Computed values

clean Mo(110) surface versus an a-SiO2 surface with 4.1 OH groups per nm², initial uptake of MoCl5 after the inhibitor 3-hexyne (100 Pa; a layer with a one-molecule gap in each cell wherever it stays), P_prec = 10 Pa
functional: transition-state theory on r2SCAN+rVV10 (no better than guessing on published processes)
remark: this method missed its lab check on sticking probabilities; first steps on ideal surfaces, not a film's selectivity; one patch of a glass that a learned potential made; the slab has a lower form; this approach missed its lab check on selectivity; uptake on Mo(110) may be too high; uptake on SiO2 may be too low
base-10 logarithm of the uptake rate on Mo(110) relative to SiO2 at 250 °C: 1.0
base-10 logarithm of the uptake rate on Mo(110) relative to SiO2 at 400 °C: 1.8
base-10 logarithm of the uptake rate on Mo(110) relative to SiO2 at 550 °C: 2.2